First-principles data

| crystal | case | functional | transition-state energy relative to the separately adsorbed products [eV] |
|---|---|---|---|
| step NH3* + F* → NH2* + HF* on Mo(321) with a preadsorbed F coverage of 10.8 nm⁻² | 1.11 nm² cell | RPBE//rev-vdW-DF2 | 0.59 |